Computed values

Q: What does HSE06+BSE give for ScHOSe in P2_1/m?
A: The binding energy of the lowest zero-momentum exciton is 0.288 eV and the energy of the lowest optically active exciton is 2.570 eV.